Calculated properties

Task: estimate the LDA result for NbRu3 (P63/mmc).
Answer: density of states within about 0.4 eV of the Fermi level 1.169 states/eV per atom

Q: What does HISS give for CoRh2W (#40)?
A: The density of states within about 0.4 eV of the Fermi level is 0.398 states/eV per atom, the spin polarisation near the Fermi level is 14.33 % and the largest spin moment on one atom is 2.089 μB.

Task: estimate the r²SCAN result for FeCo4Pd3 (I4/mmm).
Answer: density of states within about 0.4 eV of the Fermi level 0.815 states/eV per atom, spin polarisation near the Fermi level -67.98 % and largest spin moment on one atom 3.044 μB

Q: What does GGA-PBEsol give for Cu3FeSe4 (#215)?
A: The density of states within about 0.4 eV of the Fermi level is 0.454 states/eV per atom, the spin polarisation near the Fermi level is 60.14 %, the largest spin moment on one atom is 2.630 μB, the magnetocrystalline anisotropy (positive for an easy axis) is 0.000 meV/atom, the magnetocrystalline anisotropy per volume (positive for an easy axis) is 0.000 MJ/m³ and the orbital moment of the most magnetic element is 0.074 μB.

Task: estimate the HSE result for HfOTi (#10) (superlattice period 1 + 1).
Answer: density of states within about 0.4 eV of the Fermi level 0.235 states/eV per atom

Q: What does HSE give for NiTa (#51)?
A: The density of states within about 0.4 eV of the Fermi level is 0.706 states/eV per atom.

Q: What does LDA give for CrIr (#51)?
A: The density of states within about 0.4 eV of the Fermi level is 0.926 states/eV per atom.

Q: What does GGA-PBEsol give for CoPt2 (#139)?
A: The density of states within about 0.4 eV of the Fermi level is 1.058 states/eV per atom, the spin polarisation near the Fermi level is -38.26 % and the largest spin moment on one atom is 1.935 μB.

Q: What does r²SCAN give for BiCoIn2La (#123)?
A: The density of states within about 0.4 eV of the Fermi level is 0.682 states/eV per atom, the shear modulus (Hill average) is 24.79 GPa, the Young's modulus (Hill average) is 66.16 GPa, the elastic constant C11 is 134.4 GPa, the elastic constant C12 is 39.97 GPa and the elastic constant C13 is 37.04 GPa.

Task: estimate the MS1 result for Y3PSbAs (Pmmn) (2 + 2 superlattice) (remark: doubtful: the k-mesh, or the interpolation on it, may be too coarse).
Answer: density of states within about 0.4 eV of the Fermi level 0.106 states/eV per atom

Task: estimate the HSE result for MnPtNi6 (P4/mmm) (1 + 1 superlattice).
Answer: density of states within about 0.4 eV of the Fermi level 0.445 states/eV per atom, spin polarisation near the Fermi level -56.60 % and largest spin moment on one atom 3.914 μB

Task: estimate the r²SCAN result for ordered Cd0.5Hg0.5S (#129) (superlattice period 4 + 4).
Answer: density of states within about 0.4 eV of the Fermi level 0.293 states/eV per atom

Q: What does SCAN give for RhTi2 (#139)?
A: The density of states within about 0.4 eV of the Fermi level is 0.565 states/eV per atom.

Task: estimate the optB88-vdW result for ordered YSn0.5Ge0.5 (#38) (superlattice period 1 + 1).
Answer: density of states within about 0.4 eV of the Fermi level 0.551 states/eV per atom

Task: estimate the r²SCAN result for AlBBi4In4P2 (#21) (superlattice period 1 + 1).
Answer: density of states within about 0.4 eV of the Fermi level 0.089 states/eV per atom

Q: What does r²SCAN give for TiCoPtAl (Pmma) (remark: doubtful: the average over energy may be far from the value at the Fermi level itself, and can even change the other way)?
A: The density of states within about 0.4 eV of the Fermi level is 0.697 states/eV per atom.

Task: estimate the GGA-PBEsol result for Co4Ir (#12).
Answer: density of states within about 0.4 eV of the Fermi level 1.425 states/eV per atom, spin polarisation near the Fermi level -23.62 % and largest spin moment on one atom 1.506 μB

Q: What does vdW-DF3-opt2 give for L12 Rh3V?
A: The density of states within about 0.4 eV of the Fermi level is 0.771 states/eV per atom.

Task: estimate the WC result for Ca2GeLaN (#123).
Answer: density of states within about 0.4 eV of the Fermi level 0.098 states/eV per atom

Task: estimate the r²SCAN result for Y10BC (P21/m) (2 + 2 superlattice).
Answer: density of states within about 0.4 eV of the Fermi level 1.304 states/eV per atom

Task: estimate the HSE result for AgAl2LaPdPt (#10) (superlattice period 1 + 1).
Answer: density of states within about 0.4 eV of the Fermi level 0.437 states/eV per atom

Task: estimate the GGA-PBEsol result for CaRhO (P42/mmc).
Answer: density of states within about 0.4 eV of the Fermi level 0.666 states/eV per atom

Task: estimate the r²SCAN result for Ge2Mn2Mo2TaV (#115) (superlattice period 2 + 2) (remark: doubtful).
Answer: density of states within about 0.4 eV of the Fermi level 0.512 states/eV per atom, spin polarisation near the Fermi level -80.60 % and largest spin moment on one atom 2.413 μB

Q: What does LDA give for titanium disulphide (#194)?
A: The density of states within about 0.4 eV of the Fermi level is 0.528 states/eV per atom.